{"compound": "amorphous SiO2 with a surface OH concentration of 4.1 × 10¹⁴ cm⁻²", "system": "etch step (*O)3SiF + HF(g) → (*O)2SiF2 + *OH (HF breaking the Si-O back bond), one Si at the site coordinated before the step to F at 1.58 Å and O at 1.60, 1.61 and 1.63 Å, 1.45 nm² simulation cell", "method": "r2SCAN+rVV10", "remark": "not checked against measurements; one patch of a glass that a learned potential made; one site of one small amorphous model; the reference surface relaxed to a lower form; the surface is metastable, as it has a lower form", "adsorption energy before reaction (negative if bound) [eV]": -0.65}